Calculated properties

We ran vdW-DF-cx on barium copper sulfur fluoride (P4/nmm, tetragonal) and found that its formation energy is -2.15 eV atom⁻¹. When zircon-type scandium phosphate is calculated with PBE, the formation energy is -2.87 eV atom⁻¹.